Calculated properties

Compound & System & Theory & Smallest interatomic distance between non-bonded adsorbate H and surface S atoms [Å] \\
\hline
SiH2(NEt2)2 adsorbed on a free monolayer of MoS2 & undissociated, 0.72 molecules/nm² & r²SCAN+rVV10 & 2.77 \\